Calculated properties

According to r2SCAN meta-GGA, TiVB$_{4}$ (titanium vanadium boride) [I-4m2, #119] has an E$_{f}$ of -0.92 eV/atom.
At the QSGW with the vertex level, BaSiF6 [R-3m] shows a vertex-corrected QSGW band gap of 14.34 eV and an E$_{g}$^dir (QSGW + vertex) of 14.34 eV.
According to r2SCAN meta-GGA, SrCa$_{5}$Sn$_{3}$ intermetallic [Imm2, #44] has a net spin moment of 0.00 Bohr magnetons per atom.
According to PBEsol+DMFT at 600 K, NiCr$_{2}$O$_{4}$ (nickel chromium oxide) [I4$_{1}$/amd, #141] (double counting: following, kelvin: 600) has a magnetic-ion share of the DMFT DOS at the gap edge where that share is smaller (0 if gapless or if a wide band sets the gap) of 54 %.
According to r2SCAN meta-GGA, NaCoPt$_{2}$O$_{6}$ (sodium cobalt platinum oxide) [R3, #146] has an E$_{f}$ of -1.02 eV/atom.
According to r2SCAN meta-GGA, CsScS$_{2}$O$_{8}$ [P-3m1, #164] has an E$_{f}$ of -2.22 eV/atom. Experiment gives CsScS2O8 (phase not stated) a formation enthalpy of -2592 kJ/mol.
At the r2SCAN meta-GGA level, K$_{2}$PdC$_{2}$ (potassium palladium carbide) [P-3m1, #164] shows a net spin moment of 0.00 Bohr magnetons per atom.
According to a test of r2SCAN's magnetic order (no splitting calculated), AgBF$_{5}$ [P4/n, #85] has a HSE06-calculated average altermagnetic (AM) splitting of opposite-spin bands of 0.000 eV.
At the r2SCAN+U level, Sr$_{5}$Mn$_{2}$O$_{9}$ (strontium manganese oxide) [Cm, #8] shows a theoretical minimum direct band gap of 2.93 eV.
According to HSE06 hybrid DFT, CsKHgTe$_{2}$ (cesium potassium mercury telluride) [I-4m2, #119] has a theoretical energy gap of 0.59 eV.
According to r2SCAN meta-GGA, CoCrO$_{4}$H$_{2}$ [Pmc2$_{1}$, #26] has a mean atomic volume of 8.4 A^3/atom.
According to r2SCAN+U, La2CoRuO6 [P21/c] has an E$_{f}$ of -2.60 eV/atom.
According to r2SCAN meta-GGA, Hf$_{2}$Ti$_{3}$S$_{2}$ (hafnium titanium sulfide) [C2/m, #12] has a mean atomic volume of 16.5 A^3/atom.
According to r2SCAN+rVV10, MnFeO3(OH) [C2/m] has a density of 4.95 g/cc, an energy relative to the most stable decomposition products of 53 meV atom⁻¹ and an E$_{coh}$ of 4.84 eV/atom.
At the r2SCAN+rVV10 level, Li$_{7}$N$_{2}$Br [R-3m, #166] shows a mean atomic volume of 12.4 A^3/atom.
At the r2SCAN meta-GGA level, marcasite-type NiSe$_{2}$ [Pnnm, #58] shows a maximum on-site magnetic moment of 1.18 μ_B and a saturation magnetic polarisation J$_{s}$ of 0.00 T.